Calculated properties

According to PBE0-D3(BJ)/SMD//B3LYP-D4, Si–Br hydrolysis of SiH3-Br (aqueous, HF-assisted) (1 M etchant, 3 more waters treated explicitly, associative channel) (remark: this method missed its lab check; another of the molecules may react from a side branch more easily; another path, with a much lower barrier, may be taken instead; rough, as its top isn't a saddle) has a Gibbs energy barrier at 25 °C (largest rise from the reactants or any minimum reached first) of 29.5 kJ/mol and a log10 of the Eyring rate per bond in s⁻¹ (25 °C, 1 mol/L of etchant) of 7.6.

According to rev-vdW-DF2//r²SCAN+rVV10, the reaction La(tfac)2* + Cl* + Htfac(g) → La(tfac)3* + HCl(g) (tfac = trifluoroacetylacetonate) at a top La atom (originally bonded to 8 Cl) on LaCl3(10-10) surface (surface unit cell of 1.96 nm²) (remark: not checked against measurements) has a reaction energy of the ligand's uptake of 0.20 eV.

At the r²SCAN+rVV10 level, C2H5SH adsorbed on the clean TiC(100) surface (molecular adsorption, coverage 0.82 nm⁻²) (remark: this method missed its lab check; at best metastable, as a reacted form is lower in r2SCAN+rVV10) shows an adsorption energy (negative if bound) of -0.83 eV.

According to DFT-HSE06, a vanadium interstitial defect in diamond-cubic germanium (at the measured lattice, charge +2, spin 3/2, about Td symmetry, nucleus: Ge with 4 Ge at 2.44 to 2.45 Å, 6.19 Å from the atom with the most spin, mean of 12 alike) (remark: the isotropic part lacks core polarization) has an isotropic ⁷³Ge hyperfine coupling a of -0.60 MHz and an axial ⁷³Ge hyperfine coupling b (A∥ = a + 2b) of -0.03 MHz.

According to r²SCAN on HSE06 geometries, a carbon dopant on an aluminum site next to a carbon dopant on an aluminum site in alpha-aluminium oxide (R-3c) (charge +3, spin 1/2, about C1 symmetry, nucleus: O with 3 Al at 1.89 to 1.99 Å, with the most spin) (remark: in a test radical the isotropic part was over 25% off the all-electron value) has an isotropic ¹⁷O hyperfine coupling a of -91.1 MHz and an axial ¹⁷O hyperfine coupling b (A∥ = a + 2b) of -108 MHz.

According to RPBE//rev-vdW-DF2, the reaction 7 Al(CH3CH(CH2)CH3)3(g) + 2 Ni(CH2CHCH2)Cp(g) → Ni2Al3(s) + 2 Al(CH3CH(CH2)CH3)2(CH2CHCH2)(g) + 2 AlCp(g) + 17 CH3C(CH2)CH3(g) + 17/2 H2(g) (remark: this method missed its lab check, putting depositions too far uphill) has an electronic reaction energy of 5.41 eV, a reaction free energy with each gas at 1 bar (200 °C) of -11.40 eV, a reaction free energy with each gas at 1 bar (300 °C) of -14.38 eV and a reaction free energy with each gas at 1 bar (400 °C) of -17.38 eV.

According to RPBE on rescaled r²SCAN geometries, the Ru_Al-H_i pair in aluminum (Fm-3m) (3.33 Å pair in a 108-site cell, 2 host atoms common to both first shells, H–Al coordination number 4) (remark: not checked against measurements) has a binding energy (positive if they attract) of 0.067 eV.

According to optB88-vdW//rev-vdW-DF2, Al(C2H5)3* → Al(C2H5)2* + C2H5* on the (110) face of NiAl, Al/Ni-terminated, with 1.2 iPr-amd nm⁻² preadsorbed (1.64 nm² cell, iPr-amd: N,N'-diisopropylacetamidinate) (remark: the same calculation in rev-vdW-DF2 missed its lab check on clean surfaces' barriers; the layer rearranges into a higher form than its reference, and a lower one may exist; an earlier saddle may be higher) has an activation barrier from the adsorbed reactant of 0.47 eV.

At the HSE06 on r²SCAN geometries level, an O atom (bonded to 1 In and 2 Ga; 2.50 Å from the defect) at an O vacancy (charge +2; the missing O was bonded to 1 In and 2 Ga; nearest metals In at 1.9 Å, Ga at 2.2 Å, Ga at 2.7 Å, Ga at 3.4 Å and Ga at 3.5 Å) in In-Ga-Zn oxide (amorphous, 3:2:1 metal atomic ratio) (remark: such values missed their lab check; a learned potential made the glass; includes a lasting rearrangement of the glass) shows a quadrupole coupling C_Q of ¹⁷O of 5.21 MHz.

According to DFT-r2SCAN, an O atom (bonded to 1 In and 2 Ga; 2.71 Å from the defect) at an O vacancy holding one H (charge +1; as H on metal; the missing O was bonded to 1 In and 2 Ga; nearest metals Ga at 2.1 Å, In at 2.5 Å, Ga at 2.6 Å, Ga at 3.2 Å and Ga at 3.4 Å) in In-Ga-Zn oxide (amorphous, 1:4:1 metal atomic ratio) (remark: such values missed their lab check; a learned potential made the glass) has a quadrupole coupling C_Q of ¹⁷O of -4.57 MHz and a field-gradient asymmetry η of 0.68.

According to HSE06 ΔSCF on r²SCAN geometries, an oxygen interstitial defect next to a titanium dopant on a silicon site in 4H-silicon carbide (P6_3mc) (4H polytype, charge 0, on the C site with 4 Si at 1.88 to 1.90 Å and the Si site with 4 C at 1.88 to 1.89 Å, atom: Ti with 1 O at 1.91 Å and 4 C at 2.01 to 2.04 Å, part of the defect) (remark: such values missed their lab check, which had only other elements) has a core-level Ti 2p binding-energy shift (relative to Ti on Si's site at charge 0) of -0.20 eV.

At the harmonic transition-state theory on rev-vdW-DF2 level, the reaction Ir(hfac)(CO)2* → Ir(CO)2* + hfac* on Ir(111) precovered with 5.6 NH per nm² (1.61 nm² cell, hfac: hexafluoroacetylacetonate) (remark: this method missed its lab check on clean surfaces' barriers; the layer rearranges into a lower form than its reference; the layer has a lower arrangement that the search missed; the barrier may be too high, as the path starts above the reactants' lowest state; counts from the reactant's rearranged layer; the top may be too high, as its layer is in a higher form than the reactant's; the search may have missed a lower arrangement of the layer; may be too fast, as any rise to the separated fragments isn't counted) shows a log10 of the forward rate constant in s⁻¹ (200 °C) of -4.5, a log10 of the forward rate constant in s⁻¹ (300 °C) of -1.6 and a log10 of the forward rate constant in s⁻¹ (400 °C) of 0.4.

At the RPBE level, Mo solutes at the symmetric Σ3 (111)[1-10] tilt boundary in bcc W (number of solute atoms per unit GB area = 1.44 nm⁻²) (remark: the same calculation in r2SCAN missed its lab check) shows a segregation energy from its most stable site in bulk W (negative if bound) (most stable site) of -0.11 eV.

According to LAK on r²SCAN geometries, an O atom (bonded to 1 Ga and 2 Zn; 2.76 Å from the defect) at an O vacancy holding one H (charge -1; as H on metal; the missing O was bonded to 1 In, 1 Ga and 1 Zn; nearest metals Zn at 1.7 Å, Ga at 1.9 Å, In at 2.6 Å, Ga at 3.0 Å and Ga at 3.4 Å) in In-Ga-Zn oxide (amorphous, 1:2:1 metal atomic ratio) (remark: such values missed their lab check; a learned potential made the glass; it may ionize in a larger cell; metals trap two of the electrons, and in HSE06 such forms are almost never as stable as charge +1) has a quadrupole coupling C_Q of ¹⁷O of 5.11 MHz.

According to DFT-PBEsol, titanium substituting for cobalt at the coincidence interface between Si-terminated CoSi2(111) and N-terminated WC-type TaN(0001) (solute coverage 1 atom per 0.86 nm², 7:12 coincidence cell, 10.9° rotation, TaN strained -2.2% and -2.2%) (remark: the same calculation in r2SCAN missed its lab check; an idealized interface, with no sites tried inside the TaN; a lower structure may exist; the clean interface may be only metastable; the conductor would break within itself first; the fracture surfaces are metastable) has a Rice-Wang change in the work of separation per solute atom (negative if embrittling) (solute on the CoSi2 fracture surface) of 2.49 eV.

According to r²SCAN+rVV10, a single W adatom on two layers of pseudomorphic Pd on Cu(100) (remark: this method missed its lab check on metal adatoms; a lower site may have been missed; the added element's arrangement is assumed; one such structure, met by chance) has an adsorption energy from the free atom, once it has entered or rearranged the surface of -10.334 eV.

According to LAK on r²SCAN geometries, an O atom (bonded to 2 In and 1 Ga; 3.25 Å from the defect) at an O vacancy holding one H (charge +1; as H on metal; the missing O was bonded to 1 In, 1 Ga and 1 Zn; nearest metals In at 1.7 Å, Zn at 2.1 Å, Ga at 2.4 Å, In at 3.2 Å and In at 3.4 Å) in In-Ga-Zn oxide (amorphous, 2:3:1 metal atomic ratio) (remark: such values missed their lab check; a learned potential made the glass; includes a lasting rearrangement of the glass) has a quadrupole coupling C_Q of ¹⁷O of 3.38 MHz.

At the ωB97M-V//r²SCAN+rVV10 level, the reaction NH3(g) + CH3* → NH2* + CH4(g) (exchange with a surface group; the molecule's H atom bonds to the surface group's C atom, and the rest of the molecule stays on the surface) at a surface Ga atom on otherwise clean GaN(10-10) slab with a single Al atom in the nearest like top site that has no bond to the site (neighbouring N site occupied by H, cell area 1.32 nm²) (remark: not checked against measurements) shows an adsorption energy before reaction (negative if bound) of -1.98 eV, a reaction energy (from the separated reactants to the separated products) of -0.72 eV and a reaction energy (from the separated reactants to the adsorbed products, before desorption) of -0.64 eV.

At the r²SCAN+rVV10 level, a surface N atom (bonded to 5 Ta, and to W of the adsorbate; 0.5 Å below the adsorbate-free surface's top heavy atom) beside reacted W(NtBu)2(NMe2)2 (split into C10H24N3W (on N and Ta) and C2H6N (on Ta)) on clean cubic TaN(100) in a distorted geometry (θ = 0.65 nm⁻²) (remark: the thin slab distorts; the surface is metastable, as it has a lower form; other products may be lower) shows a shortest bond length N-Ta of 2.08 Å, a longest bond length N-Ta of 2.27 Å and a bond length N-W (to the adsorbate) of 2.22 Å.

According to optB88-vdW//rev-vdW-DF2, the reaction Cu(P(CH3)3)(acac)* → Cu(acac)* + P(CH3)3* on Al/Cu-terminated η2-CuAl(001) (axes b < c < a) (acac: acetylacetonate) (remark: the same calculation in rev-vdW-DF2 missed its lab check) has an activation barrier from the adsorbed reactant of 0.76 eV and an energy of the transition state relative to the gas-phase reactant of -2.73 eV.

According to r²SCAN+rVV10, the ligand transfer F* + B(NMe2)3 → NMe2* + BF(NMe2)2, which hands NMe2 to a top Zn atom (originally bonded to 4 F and 1 O) on fluorinated wurtzite ZnO(10-10), with 11.9 F per nm² (1.34 nm² cell) (remark: its electronic state is in doubt; the surface is metastable, as it has a lower form) has a zero-point correction to the adsorption energy before reaction of -0.02 eV.

According to r²SCAN on HSE06 geometries, a hydrogen interstitial defect next to a hydrogen interstitial defect in rutile titania (charge 0, spin 1, about C1 symmetry, nucleus: Ti with 6 O at 1.99 to 2.04 Å, 7.49 Å from the atom with the most spin) has a net spin on the atom (in its Voronoi cell) of 0.483 electrons.

At the DFT-r2SCAN level, a Zn atom (bonded to 4 O and 1 H; to 4 O without the defect; 1.78 Å from the defect) at interstitial H (charge -1; as H on metal; nearest metals Ga at 1.7 Å, Zn at 1.8 Å, Zn at 2.3 Å, Ga at 2.4 Å and Ga at 3.5 Å) in In-Ga-Zn oxide (amorphous, 1:1:2 metal atomic ratio) (remark: not checked against measurements; a learned potential made the glass; usually not the lowest form at this charge; without the cell's charged background, about 0.2 eV higher per unit of positive charge; with the core hole its sign may differ) shows an initial-state Zn 1s binding-energy shift (relative to its element's mean in the defect-free film) of -0.10 eV and an initial-state Zn 1s binding-energy shift (relative to the same atom without the defect) of -0.08 eV.

According to DFT-r2SCAN, Mn impurity in dimolybdenum carbide (Pbcn) (rich limits from the elemental reference phases or the onset of spontaneous vacancy formation, neglecting secondary compound phases) (remark: this method missed its lab check; this route is in doubt) has an equilibrium activation energy of diffusion by Mo vacancies, from its most stable site (Mo-rich) of 4.95 eV and an equilibrium activation energy of diffusion by Mo vacancies, from its most stable site (C-rich) of 4.69 eV.